Computed values

r²SCAN run on PtN2 in Pa-3, -0.8% biaxial strain in the (001) plane (remark: doubtful) finished: mean electron effective mass = 0.62 electron masses
HLE17 run on cubic double perovskite TaAlSr2O6 finished: mean electron effective mass = 1.09 electron masses
r²SCAN run on FeLiO3 in R-3, #148 (remark: doubtful) finished: mean electron effective mass = 6.06 electron masses
HSE run on CuFeAg2P2O8 in P-4, #81 (remark: doubtful: it relaxed to a cell whose proportions differ from the given one's by over 8%) finished: mean electron effective mass = 4.11 electron masses
DFT-LDA run on RhCsSe2 in R-3m, #166 finished: mean electron effective mass = 0.28 electron masses
r²SCAN run on SrPbV2O8 in P-3 (remark: doubtful) finished: mean electron effective mass = 6.86 electron masses
GGA-PBEsol run on Ga4CO4 in Cmc21, #36 finished: mean electron effective mass = 0.27 electron masses
r²SCAN run on TiRuAl2 in F-43m finished: mean electron effective mass = 0.44 electron masses
mBEEF run on CsAsS3 in Immm, #71 finished: mean electron effective mass = 1.81 electron masses
DFT-LDA run on ordered CuIn0.5Al0.5O2 in P2/m, #10 finished: mean electron effective mass = 0.57 electron masses
SCAN+rVV10 run on SrB2O3F2 in P31m finished: mean electron effective mass = 0.50 electron masses
r²SCAN run on HgCdBeS3 in P3m1, #156 finished: mean electron effective mass = 0.16 electron masses